{"compound": "monoclinic Nb₃Ta₈", "space_group": "C2/m", "method": "r²SCAN", "a [angstrom]": 15.54, "b-axis lattice constant [angstrom]": 4.662, "c-axis length [angstrom]": 5.489, "density [g/cm^3]": 14.42, "mean nearest-neighbor separation [angstrom]": 2.839, "lattice angle β of the conventional cell [deg]": 90.20}
{"compound": "monoclinic FeGe₂MgZr", "space_group": "C2/m", "method": "r²SCAN", "V/N [Å³/atom]": 17}
{"compound": "tetragonal TaV₈", "space_group": "I4/mmm", "system": "+1.5% equibiaxial strain in (001)", "method": "MACE-MPA-0 (machine-learned potential)", "strain energy [meV atom⁻¹]": 4.731, "average of the two in-plane principal stresses (tension taken as positive) [GPa]": 3.564}
{"compound": "orthorhombic lithium tetraselenophosphate (Li₃PSe₄)", "space_group": "Pmn2₁", "system": "-1.6% equibiaxial strain in (010)", "method": "r2SCAN+D3(BJ)", "calculated electronic band gap [eV]": 2.3}
{"compound": "Hg2Be2SeTe3", "space_group": "P3m1", "system": "+0.8% biaxial strain in the (10-10) plane", "method": "HSE06", "calculated minimum direct energy gap [eV]": 0.356}
{"compound": "triclinic AlBi₂In₃P₂", "space_group": "P1", "method": "PBEsol+D3(BJ)", "calculated electronic band gap [eV]": 0.0}
{"compound": "monoclinic B₆CrNbTa₄", "space_group": "P2/m", "method": "HSE06", "V/N [Å³/atom]": 11}
{"compound": "Nb15Co", "space_group": "Cmmm", "system": "+1.6% uniaxial strain along [010]", "method": "r²SCAN", "DOS near E_F (about ±0.4 eV) [states/eV per atom]": 1.125, "strain energy [meV atom⁻¹]": 1.145, "uniaxial stress (tension positive) [GPa]": 1.413}
{"compound": "tetragonal CrRh₆Sn", "space_group": "P4/mmm", "method": "MS1", "DOS near E_F (about ±0.2 eV) [states/eV per atom]": 0.682, "near-E_F spin polarization [%]": 19.80, "maximum spin magnetic moment on a single atom [Bohr magnetons]": 2.015}
{"compound": "tetragonal As₇In₈Sb", "space_group": "P4̄m2", "method": "r²SCAN", "a [angstrom]": 8.728, "c-axis length [angstrom]": 6.158, "density [g/cm^3]": 5.538, "mean nearest-neighbor separation [angstrom]": 2.656, "min. As–1NN distance [angstrom]": 2.642, "maximum first-shell As–neighbour separation r_max [angstrom]": 2.670}
{"compound": "tetragonal GeLi₂Se₄Sr", "space_group": "I4̄2m", "system": "under 1 GPa pressure", "method": "LDA", "directionally averaged hole effective mass (harmonic mean) [m₀]": 0.536}
{"compound": "trigonal Hf₂S₄Se₂Sn", "space_group": "P3̄m1", "method": "HSE06+D3(BJ)", "calculated electronic band gap [eV]": 1.2}
{"compound": "monoclinic CsIO₂", "space_group": "C2/c", "method": "MACE-MPA-0 (machine-learned potential)", "frequency of the lowest Γ-point optical mode (negative values denote imaginary frequencies) [1/cm]": 34.64}
{"compound": "FeTeCl7", "space_group": "P1", "system": "at 8 GPa", "method": "r2SCAN0", "maximum spin magnetic moment on a single atom [Bohr magnetons]": 4.026}
{"compound": "tetragonal Ga₄ScTa₂", "space_group": "I4/mmm", "method": "PET-MAD-S 1.6 (machine-learned potential)", "V/N [Å³/atom]": 17}
{"compound": "monoclinic Co₄Rh₄W", "space_group": "Cm", "system": "-1% equibiaxial strain in (100)", "method": "PBEsol", "V/N [Å³/atom]": 12}